First-principles data

reaction Ir(EtCp)* → Ir* + (EtCp)* on Ir(211); harmonic transition-state theory on r2SCAN+rVV10//rev-vdW-DF2 (remark: the same calculation in rev-vdW-DF2 missed its lab check on barriers; an adsorbate's ring lies on the surface, and has nearly left its metal; the saddle has no imaginary mode on a rigid slab; the barrier may be too low, as DFT didn't follow the whole path; a much lower path may exist); log₁₀ of the forward rate constant kf (s⁻¹) at 200 °C -1.3; log₁₀ of the forward rate constant kf (s⁻¹) at 300 °C 1.3; log₁₀ of the forward rate constant kf (s⁻¹) at 400 °C 3.1
a-Ga-Zn-O (cation ratio Ga:Zn = 2:1), Ga atom (neighbours O at 1.93, 1.97, 1.98, 2.02 and 2.19 Å; H at 1.67 Å; nearest metal Ga at 2.81 Å; 1.67 Å from the defect) at interstitial H (charge -1; as H on metal; nearest metals Ga at 1.7 Å, Zn at 1.8 Å, Ga at 2.2 Å, Zn at 3.0 Å and Ga at 3.1 Å); r2SCAN meta-GGA (remark: not checked against measurements; a learned potential made the glass; usually not the lowest form at this charge; without the cell's charged background, about 0.2 eV higher per unit of positive charge; with the core hole its sign may differ); initial-state Ga 1s core-level shift (CLS) from the mean Ga binding energy in the defect-free film -0.76 eV; initial-state Ga 1s core-level binding energy shift relative to the same atom in the defect-free structure -0.35 eV
amorphous In-Ga-Zn-O (In:Ga:Zn = 2:1:3), O atom (bonded to 1 In and 3 Zn; to 1 In and 2 Zn without the defect; 3.05 Å from the defect) at interstitial H (charge -1; as H on metal; nearest metals Zn at 1.5 Å, Zn at 1.8 Å, Zn at 1.9 Å, Zn at 2.9 Å and Zn at 3.4 Å); r2SCAN meta-GGA (remark: not checked against measurements; a learned potential made the glass; usually not the lowest form at this charge; includes a lasting rearrangement of the glass; without the cell's charged background, about 0.2 eV higher per unit of positive charge; with the core hole its sign may differ); initial-state O 1s core-level shift (CLS) from the mean O binding energy in the defect-free film 0.21 eV; initial-state O 1s core-level binding energy shift relative to the same atom in the defect-free structure 0.41 eV
O interstitial in amorphous In-Ga-O (In:Ga = 1:5), at a site where it rests at charge 0 as a peroxide ion, with O bonded to Ga at 1.86 Å, Ga at 2.35 Å, and O bonded to Ga at 2.04 Å, Ga at 2.19 Å, In at 2.32 Å; HSE06 (relaxed in HSE06) (remark: a learned potential made the glass; not checked against measurements, and a related check on crystals missed; the RPA puts such levels lower in energy; one site in one model; includes a lasting rearrangement of the glass); trap depth Ec − Et (2-/0) 1.40 eV
AuAl (#11), vacancy–O complex (V_Al–O_i), vacancy on the 2e Al site whose nearest neighbor is Au at 2.61 Å, cell with β = 92°; LAK + defect scattering theory (remark: not checked against measurements; only metastable, as the same atoms are lower as a pair); direction-averaged residual resistivity per atomic percent in the dilute limit 30.2 μΩ cm per at.%
gaseous SbH(NEt2), name: (diethylamido)hydridoantimony; ωB97M-V//ωB97X-D3(BJ) (remark: not checked against measurements); adiabatic ionisation energy 6.62 eV
gas-phase ligand exchange Sc(N(CH3)2)3 + AlCl3 → Sc(N(CH3)2)2Cl + Al(N(CH3)2)Cl2; ωB97X-D3(BJ); R_Sc–N (reacting bond in reactant 1) 2.00 Å; MBO of the reacting Sc–N bond in reactant 1 0.88; Hirshfeld atomic charge on scandium in reactant 1 0.68 e; internuclear distance of the reacting Al–Cl bond in the second reactant 2.07 Å; Mayer bond index for the Al-Cl bond that reacts in the second reactant 1.27; Hirshfeld (stockholder) charge of aluminum in the second reactant 0.54 e
gaseous c-C3F6, name: hexafluorocyclopropane; G0W0@ωB97X-D3(BJ)//ωB97X-D3(BJ); vertical ionization energy from occupied level 1 (counted from the HOMO, degenerate levels as one) 12.4 eV; vertical ionization energy from occupied level 2 (counted from the HOMO, degenerate levels as one) 16.2 eV; vertical ionization energy from occupied level 3 (counted from the HOMO, degenerate levels as one) 16.7 eV; vertical ionization energy from occupied level 4 (counted from the HOMO, degenerate levels as one) 17.1 eV; vertical ionization energy from occupied level 5 (counted from the HOMO, degenerate levels as one) 17.7 eV; vertical ionization energy from occupied level 6 (counted from the HOMO, degenerate levels as one) 19.9 eV